Calculated properties

## double perovskite Ba2O6UZn, (001)-plane biaxial strain: +3%
PBEsol+SOC results
energy relative to the unstrained cell: 11.61 meV/atom
mean in-plane stress, positive in tension: 3.974 GPa

## SSeW in P-6m2, (0001)-plane biaxial strain: -1%
rev-vdW-DF2 results
volume: 19 Å³ per atom